Computed values

* ZnGa4As4Te (#164): r²SCAN+rVV10 ρ 5.45 g cm⁻³, ΔE vs. competing phases 102 meV/atom, cohesive energy per atom 3.21 eV per atom, electronic DOS g(EF) 0.21 per eV per atom
* weberite-type La3NbO7 (#62): a learned potential, on slabs that it relaxed and DFT didn't average surface energy of the equilibrium crystal shape from slabs relaxed with a machine-learned potential rather than DFT 1.14 J m⁻², area fraction of the dominant facet family in the Wulff shape (MLIP-relaxed slabs, no DFT relaxation) 44 %, flatness of the equilibrium crystal shape from slabs relaxed with a machine-learning potential rather than DFT 1.07, elongation of the Wulff polyhedron based on surface slabs relaxed by a machine-learned force field instead of DFT 1.06, Wulff shape sphericity (MLIP-relaxed slabs, no DFT relaxation) 0.90
* AgCuCdSiSe4 (#82): DFT (r2SCAN) cell volume per atom 23.9 Å^3/atom
* ordered IrTe1.5Se1.5 (#31), (100) facet: r²SCAN+rVV10 E_surf 0.71 J m⁻²
* scandium zirconium cadmium boride Sc2ZrCd2B4 (#164): DFT (r2SCAN) ρ 5.88 g cm⁻³, ΔE vs. competing phases 47 meV/atom, cohesive energy per atom 5.22 eV per atom, electronic DOS g(EF) 0.51 per eV per atom
* LiMgIn37CrN40 (#6): DFT (r2SCAN) cell volume per atom 15.4 Å^3/atom
* cubic Cs2NaSbCl6: r²SCAN+rVV10 cell volume per atom 30.3 Å^3/atom
* La3GaN (Cmcm), (130) surface: DFT (r2SCAN) E_surf 0.68 J m⁻²
* LiSrBiMoO6 (#4), (100) facet: DFT (r2SCAN) E_surf 0.52 J m⁻²
* Mg2As2O7 (#15): DFT (r2SCAN) bulk modulus B0 111 GPa
* barium silicide BaSi2 (#212): DFT (r2SCAN) heat of formation -0.43 eV per atom [experimental value: BaSi2 (Pnma): formation enthalpy -36.6 kcal/mol (298 K)]
* barium lanthanum oxide BaLa2O4 (#36): r²SCAN+rVV10 heat of formation -3.39 eV per atom
* ordered Hg0.25Zn0.75Te (#6): the study of doping limits (r²SCAN+rVV10, against HSE06's band edges) EF − EV at the p-type doping limit -0.65 eV, n-type doping limit below the CBM 0.47 eV
* MgSn2Se5 (P2/c): hybrid DFT (HSE06) calculated smallest direct gap 0.96 eV
* ordered ZrIn0.25Ga2.75 (#139): DFT (r2SCAN) ρ 7.36 g cm⁻³, ΔE vs. competing phases 61 meV/atom, cohesive energy per atom 3.97 eV per atom, electronic DOS g(EF) 0.37 per eV per atom
* MoTe6O6F30 (P-1): r²SCAN+rVV10 bulk modulus B0 18 GPa